Simulation summary

## tetragonal HfGeMoO6 (#102)
HSE06 hybrid DFT results
largest sphere-integrated Mo moment magnitude: 1.09 μB

## triclinic C13H12CuN2O8 (#2)
r2SCAN+rVV10 results
V/N: 9.4 A^3/atom

## La3Pd9PtB2 (P-3m1)
r2SCAN meta-GGA results
average net Bader charge per La atom: 1.62 e
average net Bader charge per Pd atom: -0.46 e
average net Bader charge per Pt atom: -0.90 e
average net Bader charge per B atom: 0.10 e

## YMgCu10 (Pmmm)
r2SCAN meta-GGA results
Y-4d N(EF) per eV per Y atom: 0.86
Cu-3d N(EF) per eV per Cu atom: 0.11